Calculated properties

When La2Bi3Te3I9 (#8) is calculated with HSE06 with spin-orbit coupling, the HSE06 spin-splitting energy ΔE at the CBM is 184 meV, the linear spin-splitting coefficient at the conduction band minimum (HSE06) is 2.04 eV Å, the Rashba-like share of the spin pattern at the bottom of the conduction band (HSE06 hybrid functional) is 99 %, the single-axis share of the spin texture at the conduction band minimum in HSE06 is 52 %, the HSE06 overall share of conduction-band-edge spins along a single axis is 51 % and the valley splitting Δv of the valence band edge at the HSE06 level is 0.000 meV.